Calculated properties

Q: What does GGA-PBEsol give for a sheet of Nb1 S2 Te2 W1?
A: The near-Fermi-level density of states (DOS, window half-width ≈ 0.4 eV) is 0.660 states/eV per atom.

Task: estimate the r²SCAN result for C1 Ca2 P2 Sc2 (space group P6̄m2).
Answer: near-Fermi-level density of states (DOS, window half-width ≈ 0.4 eV) 0.123 states/eV per atom

Q: What does DFT-LDA give for moncheite (PtTe₂)?
A: The near-Fermi-level density of states (DOS, window half-width ≈ 0.4 eV) is 0.384 states/eV per atom.

Q: What does GGA-PBE give for Hf1 O4 W1 (space group Pc) (remark: doubtful: the average over energy may be far from the value at the Fermi level itself, and can even change the other way)?
A: The near-Fermi-level density of states (DOS, window half-width ≈ 0.4 eV) is 0.364 states/eV per atom.

Q: What does PW91 give for a C dopant on a N site in WC-type VN (with 5.56% carbon) (remark: doubtful)?
A: The near-Fermi-level density of states (DOS, window half-width ≈ 0.4 eV) is 0.273 states/eV per atom.

Q: What does GGA-PBEsol give for neutral Nb on the Co site in Co2 Nb1 (space group Fd3̄m) (24-atom simulation cell)?
A: The near-Fermi-level density of states (DOS, window half-width ≈ 0.4 eV) is 1.380 states/eV per atom.

Q: What does PW91 give for Al5 Cu1 Mo2 (space group P4/mmm)?
A: The near-Fermi-level density of states (DOS, window half-width ≈ 0.4 eV) is 0.175 states/eV per atom.

Task: estimate the GGA-PBE result for Zr substituting for Hf in HfWCN (space group P3m1) (1 in 9).
Answer: near-Fermi-level density of states (DOS, window half-width ≈ 0.4 eV) 0.388 states/eV per atom

Q: What does GGA-PBEsol give for a Mn dopant on a Ti site in N3 Ti1 Zr2 (space group P3̄m1) (1/4 substitution) (remark: doubtful)?
A: The near-Fermi-level density of states (DOS, window half-width ≈ 0.4 eV) is 0.460 states/eV per atom, the net spin magnetisation per cell is 0.936 Bohr magnetons and the maximum local spin moment is 1.035 Bohr magnetons.

Task: estimate the revPBE result for a (100)-oriented surface of Ir1 Pt1 Si2 (space group Pmn2₁) (film thickness 7.1 Å).
Answer: near-Fermi-level density of states (DOS, window half-width ≈ 0.4 eV) 0.435 states/eV per atom

Task: estimate the GGA-PBEsol result for a neutral Hf vacancy defect (site 4 of 4) in a sheet of ordered Hf₃TaTe₀.₅S₀.₅Se₇ (24-atom simulation cell).
Answer: near-Fermi-level density of states (DOS, window half-width ≈ 0.4 eV) 0.285 states/eV per atom

Q: What does GGA-PBE give for Ba4 Bi1 Sb1 (space group I4mm)?
A: The near-Fermi-level density of states (DOS, window half-width ≈ 0.4 eV) is 0.613 states/eV per atom.